Computed values

[r2SCAN] Cu2Al3 (P-3m1), free-standing 0.86 nm diameter [0001] nanowire, wire stoichiometry Al12Cu8, 20 atoms in the 1D unit cell: bond deficit of the ideal cut normalised to the bulk bond count (r_cut = 3 Å) = 29 %, fraction of atoms with CN < CN_bulk in the ideal bulk-truncated structure = 75 %